First-principles data

PET-MAD-S 1.6 (machine-learned potential) gives BaMgAu2In2 (space group P-3m1, No. 164) a G_H of 19.61 GPa, a Young's modulus E in the Hill approximation of 52.96 GPa, a C11 of 107.6 GPa, a C12 of 68.31 GPa, a C13 of 30.67 GPa and a C33 of 77.40 GPa.
PET-MAD-S 1.6 (machine-learned potential) predicts that NaAsS2 (space group C2/c, No. 15) has a G_H of 14.17 GPa, a Young's modulus E in the Hill approximation of 35.84 GPa, a Poisson's ratio from the Hill-averaged bulk and shear moduli of 0.265, a longitudinal sound velocity v_l (polycrystalline) of 3.865 km/s, a polycrystalline transverse sound velocity of 2.186 km/s and a θ_D from the mean sound velocity of 255.7 K.